At the rev-vdW-DF2//r2SCAN+rVV10 level, the reaction [C4H10O3P]H* + Hf(NEtMe)4 → [C4H10O3P]Hf(NEtMe)3* + HNEtMe (Hf(NEtMe)4 = tetrakis(ethylmethylamido)hafnium) at a full inhibitor layer of butylphosphonic acid (bound by BuPO3H2 → PC4H10O3* + ½ H2; 5.7 per nm²), less one molecule per cell, on bare ruthenium(0001) (1.57 nm² supercell) (remark: not checked against measurements; a chelated product may be lower; a product has no bond to the surface, and might desorb; the reference layer relaxed to a lower form; the separated products may be too high) shows an E(separated products) − E(separated reactants) of -0.72 eV.
According to rev-vdW-DF2//r2SCAN+rVV10, the reaction O-H* + O-HfCl3* → (O)2HfCl2* + HCl (later ligand exchange; following O-H* + HfCl4 → O-HfCl3* + HCl; the grafted Hf is bonded to two O and one OH of the surface) on hydroxylated m-HfO$_2$($\bar{1}$11) (2.3 terminal OH nm⁻², 2.3 bridging OH nm⁻²) (1.31 nm² surface cell) (remark: not checked against measurements) has a reaction energy to the separated products of 1.78 eV, a ΔE$_{rxn}$ (adsorbed products, before desorption) of 1.38 eV and an energy required to desorb the gaseous product of 0.40 eV.
At the r2SCAN+rVV10//rev-vdW-DF2 level, the reaction Ta(N(CH3)2)* + H* → Ta* + HN(CH3)2* on Al-terminated Al3Ta(110) (remark: this method puts whole depositions too far uphill) shows a ΔE$_{rxn}$ (species adsorbed separately) of 0.54 eV.
At the r2SCAN+rVV10 level, the reaction BuSH → SBu* + H* (by S-H scission, opening one of the surface's Si-Si bonds; BuSH = butanethiol) on silicon (100) surface, 2×1 dimer reconstruction, with one chlorine atom on each dimer atom (1.18 nm² supercell) (remark: not checked against measurements) shows an energy change of reaction from isolated reactants to adsorbed products of 0.02 eV.
According to r2SCAN+rVV10//rev-vdW-DF2, the reaction 2 NH2* → NH3* + NH* on N-terminated ε-TaN(10-11) (remark: not checked against measurements) has a ΔE$_{rxn}$ (species adsorbed separately) of 0.64 eV.
According to RPBE//r2SCAN+rVV10, the etch step XeF2(g) → F (on 1 Si) + XeF (on 1 Si) (XeF2 breaking its Xe-F bond) on clean CoSi$_2$(111) surface terminated by a Si-Co-Si trilayer (1.10 nm² surface cell) (remark: not checked against measurements) has an E(product) − E(separated reactants) of -2.11 eV.
At the rev-vdW-DF2 level, SiH$_2$I$_2$(ads) → SiHI$_2$(ads) + H(ads) on the Mo(111) surface (remark: not checked against measurements) shows a ΔE$_{rxn}$ (species adsorbed separately) of -2.27 eV.
At the PBE0-D3(BJ) on r2SCAN+rVV10 geometries level, the reaction B-O + H2 → B-H + H-O of one molecule with one B-O bond in borophosphosilicate glass (BPSG) with 3 B and 2 P atoms per 14 Si atoms (Si$_{28}$B$_6$P$_4$O$_{75}$ cell) (at a representative 1.35 Å B–O bond, attacked B coordinated by 3 O, leaving O by 1 B and 1 Si, B–O–Si angle 142°) (remark: the same calculation in r2SCAN+rVV10 missed its lab check on reaction energies; the glass is a bond-switching model) shows an energy of the product minus that of the free molecule plus the empty glass of 0.88 eV.
According to HSE06-D3(BJ)//r2SCAN+rVV10, the reaction Ru(tmm)(CO)3 → Ru(tmm)(CO)2* + CO (Ru(tmm)(CO)3 = tricarbonyl(trimethylenemethane)ruthenium) on amorphous SiO$_2$ with Si-bound CH$_3$ groups at an areal density of 4.1 nm⁻² (1.45 nm² supercell) (remark: not checked against measurements; may include the release of crowding strain; one patch of a glass that a learned potential made; the slab may have a lower form) has an energy change of reaction from isolated reactants to adsorbed products of 0.80 eV, an E(separated products) − E(separated reactants) of 1.06 eV and an energy of desorption of the volatile product of 0.26 eV.
According to optB88-vdW//rev-vdW-DF2, the elementary step CHC(ads) → CH(ads) + C(ads) on tetragonal WSi$_2$(112) with Si termination (remark: not checked against measurements; the surface itself rearranges) has a ΔE$_{rxn}$ (species adsorbed separately) of 0.42 eV.
According to optB88-vdW//rev-vdW-DF2, the reaction MoO(NH)Cl* → MoO(NH)* + Cl* on Mo/N-terminated β-Mo2N(001) (remark: this method puts whole depositions too far uphill) has a ΔE$_{rxn}$ (species adsorbed separately) of -0.43 eV.
At the rev-vdW-DF2//r2SCAN+rVV10 level, the reaction PCl3 → PCl2* + Cl* on pristine Si$_{0.5}$Ge$_{0.5}$(100) with tilted dimers in a p(2×2) arrangement (1.22 nm² supercell) (remark: not checked against measurements; one random arrangement of the alloy) shows an energy change of reaction from isolated reactants to adsorbed products of -2.51 eV.
At the RPBE//rev-vdW-DF2 level, the reaction Zr(N(CH3)2)4* → Zr(CH3NCH2)(N(CH3)2)3* + H* on Si-terminated ZrSi2(021) (axes c < a < b) (remark: this method puts whole depositions too far uphill) shows a ΔE$_{rxn}$ (species adsorbed separately) of -0.51 eV.
At the optB88-vdW//rev-vdW-DF2 level, the reaction W((CH3)3CN)2(N(CH3)2)* → W((CH3)3CN)2* + N(CH3)2* on W(110) (remark: this method puts whole depositions too far uphill) shows a ΔE$_{rxn}$ (species adsorbed separately) of -0.46 eV.
According to optB88-vdW//rev-vdW-DF2, Ta(N(CH$_3$)$_2$)4(ad) → Ta(N(CH$_3$)$_2$)3(ad) + N(CH$_3$)$_2$(ad) on TaSi$_2$(10$\bar{1}$2) (Si-terminated) (remark: this method puts whole depositions too far uphill) has a ΔE$_{rxn}$ (species adsorbed separately) of -1.60 eV.
According to rev-vdW-DF2, dissociation of adsorbed NH$_3$ into NH$_2$* and H* on Si-terminated C54 TiSi$_2$(111) (remark: not checked against measurements) has a ΔE$_{rxn}$ (species adsorbed separately) of -0.34 eV.
At the rev-vdW-DF2 level, the reaction N2H4* → NH2NH* + H* on Rh(111) (remark: not checked against measurements) shows a ΔE$_{rxn}$ (species adsorbed separately) of -0.40 eV.
According to HSE06-D3(BJ)//r2SCAN+rVV10, the reaction As (adatom) + Si (top layer) → As (top layer) + Si (adatom) (an adatom's exchange into the top layer) on Si$_{0.75}$Ge$_{0.25}$ (001) 2x1, clean, fully strained to Si, in-plane strain −1.0% (2.36 nm² surface cell) (remark: not checked against measurements; a bare dimer is flat rather than buckled in some state; one random arrangement of the alloy) has a reaction energy, E(products) − E(reactants) of 0.30 eV and a reaction energy to the product, at the best site found of -0.30 eV.
According to optB88-vdW//rev-vdW-DF2, the reaction Ir(EtCp)(cod)* + O* → Ir(cyclo[CCH2CH2CHCHCH2CH2CH])(EtCp)* + OH* on Ir(111) (cod: 1,5-cyclooctadiene) (remark: this method puts whole depositions too far uphill) has a ΔE$_{rxn}$ (species adsorbed separately) of -2.14 eV.
At the r2SCAN+rVV10//rev-vdW-DF2 level, the reaction AlH(N(CH3)2)2* → Al(N(CH3)2)2* + H* on Al/Rh-terminated RhAl(110) (remark: this method puts whole depositions too far uphill) shows a ΔE$_{rxn}$ (species adsorbed separately) of 0.12 eV.
At the rev-vdW-DF2 level, cleavage of the bond between Al and one N(CH$_3$)$_2$ ligand in Al(N(CH$_3$)$_2$)2(Me-amd)* yielding Al(N(CH$_3$)$_2$)(Me-amd)* and N(CH$_3$)$_2$* on the Al/Ir termination of IrAl(110) (Me-amd: N,N'-dimethylacetamidinate) (remark: this method puts whole depositions too far uphill) shows a ΔE$_{rxn}$ (species adsorbed separately) of -0.27 eV.
At the r2SCAN+rVV10 level, the reaction Y-O + HF → Y-F + H-O of one molecule with one Y-O bond in amorphous Y2O3 (lowest found in a search over such bonds) (remark: this method missed its lab check on reaction energies; a learned potential made the glass; the search is unsure in glasses with a metal; the attacked bond doesn't fully break) shows an energy of the product minus that of the free molecule plus the empty glass of -2.53 eV.
At the r2SCAN+rVV10//rev-vdW-DF2 level, loss of one H atom from adsorbed CHCC to the surface, forming CCC* and H*, on Si-terminated NbSi$_2$(10$\bar{1}$2) (remark: not checked against measurements; the surface itself rearranges) shows a ΔE$_{rxn}$ (species adsorbed separately) of 0.16 eV.
According to RPBE//rev-vdW-DF2, the reaction ScCl3* + AlH2* → AlH2Cl* + ScCl2* on Al/Sc-terminated Al3Sc(111) (remark: this method puts whole depositions too far uphill) has a ΔE$_{rxn}$ (species adsorbed separately) of 0.79 eV.